Simulation summary

Crystal, Theory, E_bind(H2O) [kJ/mol], E_bind(CH3CN) [kJ/mol], Pore limiting diameter [angstrom]
Si in LAU-type silica with 0 Ge, PBE-D3, 29.3, 58.2, 3.3